Task: estimate the r2SCAN-D4//ωB97X-D3(BJ) result for the gas-phase dissociation Ir(C4H6) → Ir + 1,3-C4H6 (ligand: butadiene) (remark: not checked against measurements; includes a large, rough spin-orbit shift).
Answer: dissociation energy at 0 K 2.52 eV